Q: What does r2SCAN give for Ag6CrSiO8 (I41/amd)?
A: The average Bader charge of Ag is 0.65 e, the average Bader charge of Cr is 2.14 e, the average Bader charge of Si is 3.29 e and the average Bader charge of O is -1.16 e.

Q: What does r2SCAN+U give for CaFeF6 (P-1)?
A: The splitting between the top valence band and the next same-spin band is 1.01 eV and the magnitude of the VBM offset between spin channels is 0.95 eV.